{"compound": "a free-standing (010) film of 12 cation layers cut from β (C2/m) Ga2O3", "system": "indexed on a 12.2 × 3.0 × 5.8 Å cell, bare", "method": "LDA on r²SCAN+rVV10 geometries", "remark": "not checked against measurements", "E_surf (mean of both faces) [J/m^2]": 1.62, "energy relative to bulk β (C2/m) [meV per cation]": 290.6, "abs. face-to-face vacuum-level offset [eV]": 0.00}
{"compound": "free-standing (100)-cut slab of CaF₂-type CeO2 (Fm-3m) containing 6 cation planes", "system": "in-plane cell optimized, areas taken as A_0 (as cut), no surface passivation", "method": "one-shot HSE06 on r²SCAN+rVV10 orbitals and geometries", "remark": "not checked against measurements", "E_surf (mean of both faces) [J/m^2]": 1.31, "ΔE with bulk fluorite (cubic, Fm-3m) as reference [meV per cation]": 402.9}
{"compound": "Co", "space_group": "P6_3/mmc", "system": "(10-11) surface, terrace terminated by a closely spaced double layer, without reconstruction", "method": "r²SCAN+rVV10 on rescaled PBEsol geometries", "remark": "not checked against measurements", "E_surf [J/m^2]": 2.84, "observed": "Co (phase not stated): mean surface energy 2.282 J/m² (high temperature, printed temperature unit doubtful)"}
{"compound": "substrate-free GeO2 film (tetragonal rutile, P42/mnm) with (110) orientation and 4 layers of cations", "system": "2×1 cell, 1 × (O → 2 Cl) on each face, 36 Å² cell", "method": "PBEsol on r²SCAN+rVV10 geometries", "remark": "not checked against measurements", "E_surf (mean of both faces, relative to the crystal and free HCl and H2O at 0 K) [J/m^2]": 0.54, "relative energy with respect to bulk rutile (P42/mnm) and isolated HCl and H2O molecules at 0 K [meV per cation]": 150.4, "substitution energy per O replaced with 2 Cl, relative to the clean slab, with HCl as reactant and H2O as by-product (negative if exothermic) [eV]": -1.030, "abs. face-to-face vacuum-level offset [eV]": 0.00}